Compound; Space group; Case; Functional; Result
RuPdSi4; R-3m; (11-20) surface, 6.0 Å film; PBEsol; "mean nearest-neighbor separation 2.400 angstrom; slab thickness between the outermost nuclei 4.075 angstrom; separation of the closest pair of atoms 2.360 angstrom"
WPI; P6₃mc; nanosheet, 2 layers; PBE+D3(BJ); "mean nearest-neighbor separation 2.560 angstrom; thickness d from the bottommost to the topmost atom 9.760 angstrom; average layer spacing d_avg 6.245 angstrom"